Calculated properties

tetragonal WNbSi₂ in P4mm, #99 by hybrid DFT (HSE06) -> average volume per atom 14.6 Å^3/atom
orthorhombic Au₄CuSi in Cmmm, #65 by DFT (LDA) -> electronic density of states near the Fermi level (within about 0.2 eV) 0.309 states/eV per atom
tetragonal TaRuCu₂ in I4/mmm, #139 by DFT (r2SCAN) -> ρλ perpendicular to the c-axis 10.48 10⁻¹⁶ Ω m², out-of-plane (c-axis) ρλ product 25.65 10⁻¹⁶ Ω m²
rhombohedral BaLa₂ZrO₆ in R3, #146 by DFT (r2SCAN) -> hole effective mass (harmonic mean over directions) 1.635 m₀, Voigt–Reuss–Hill shear modulus 38.43 GPa, E_VRH 102.8 GPa, elastic stiffness constant C11 205.8 GPa, elastic stiffness constant C12 120.1 GPa
monoclinic Ga₃Al₂As₃P₂ in Cm, #8, strained +0.75% in shear between [001] and [010] by DFT-PBEsol (remark: without LO-TO splitting) -> highest Γ-point phonon frequency 426 cm^-1
MgAg2GeO4 in I-4 by hybrid DFT (HSE06) -> theoretical bandgap energy 1.98 eV
hexagonal Ba₂HgAuAs₂ in P6̄m2, #187 by hybrid DFT (HSE06) -> electronic density of states near the Fermi level (within about 0.2 eV) 0.569 states/eV per atom
monoclinic Gd₄O₄SeS in C2/m, #12 by mBEEF -> magnetic moment 2.80 μB/atom